Calculated properties

| compound | case | theory | remark | q (stable for all EF in the 1L-MoS₂ gap) [e] |
|---|---|---|---|---|
| interstitial H atom close to the interface of amorphous Al₂O₃ with single-layer MoS₂ | depth of 1.0 Å in amorphous Al₂O₃ from interface 1, 1 O neighbor(s) in charge state +1, 1 S neighbor(s) in charge state -1 | r2SCAN+rVV10 | one site in one model; shallow levels aren't counted | 1 |
| O dangling bond (backed by two Hf) with F in place of the O near the interface of amorphous HfO2 on monolayer MoS2 | 1.2 Å from interface 1 on the amorphous HfO₂ side | HSE06+D3(BJ) | one site in one model; shallow levels aren't counted | 0.00 |